half-Heusler MgCuSb, using the MgRhSb cell parameters
functional: HISS
lowest zone-center optical phonon frequency (negative if imaginary): 169.6 cm-1

ordered Ta₁.₅Nb₀.₅Ni in Fmm2
functional: MACE-MPA-0 (machine-learned potential)
formation energy per atom: -0.22 eV atom⁻¹

Nb1 P1 Si1 in P4/nmm, sheared by +3% between the [001] and [110] axes
functional: DFT (r2SCAN)
mean nearest-neighbour (NN) spacing: 2.551 Å
shortest P–X distance (X in the first shell): 2.617 Å
maximum distance from P to its first-shell neighbors: 3.109 Å

Ge1 Zn2 in Fm-3m
functional: LDA+SOC
calculated band-gap energy: 0.00 eV

Ga2 Ni1 Pd1 Ti2 in P-6m2, pressure: 12 GPa
functional: DFT-LDA
density of states within about 0.2 eV of the Fermi energy: 0.596 states/eV per atom

Al1 S6 Sc1 Zn3 in R3m
functional: LDA+U
average electron effective mass: 0.70 m_e

Na2HfTeO6 in R-3
functional: DFT (PBEsol)
elastic-constant Debye temperature T_D: 510.4 K

K2CaCdSb2 in P-4m2, +2.4% uniaxial strain along [100], other dimensions held
functional: AM05
calculated direct band gap: 0.696 eV